Calculated properties

amorphous SiO2 with a surface OH density of 4.1 nm⁻², band of the Si-O stretch of OH bonded to Si (mixed with the motion of the slab's own bonds; the lower in wavenumber of 2 such; 2 modes per cell) at the reacting site after the step O-H* + O-HfCl3* → (O)2HfCl2* + HCl (earlier: HfCl4 binds at O-H and loses Cl as HCl), 1.5 nm² cell by rev-vdW-DF2 (remark: not checked against measurements; one small patch, and a learned potential made the glass; the product may have lower forms) => integrated IR absorption intensity per cell, polarised along the surface normal 12 km/mol
(OH + H)/Ge(100)-(2×1) with one pair on every dimer and all pairs oriented alike along the row, band of the Hf-Cl stretch of Cl bonded to Hf (the higher in wavenumber of 2 such; one mode per cell) at the reacting site after the step O-H* + HfCl4 → O-HfCl3* + HCl, 1.3 nm² cell by r2SCAN+rVV10 (remark: not checked against measurements; this method's intensities are noisy on Si and Ge, and weak ones by twofold or more; the product may have lower forms) => integrated IR absorption intensity per cell, polarised along the surface normal 40 km/mol
otherwise hydrogen-saturated 2×1 silicon (001) surface, band of the Si-Si stretch of SiH3 bonded to Si (mixed with the motion of the slab's own bonds; one mode per cell) at the reacting site after the step Si2H6(g) → SiH3* + SiH3* (at the two atoms of one dimer (bare Si and bare Ge)), 2.4 nm² cell by rev-vdW-DF2 (remark: not checked against measurements; the product may have lower forms) => integrated IR absorption intensity per cell, polarised along the surface normal 0.0 km/mol
hydroxylated monoclinic ZrO2(-111), with 2.3 terminal OH, 2.3 bridging OH and 2.3 H2O per nm², band of the free O-H stretch of hydrogen-bonded OH2 bonded to Zr (3 modes per cell), 1.3 nm² cell by r2SCAN+rVV10 (remark: not checked against measurements) => integrated IR absorption intensity per cell, polarised along the surface normal 0.6 km/mol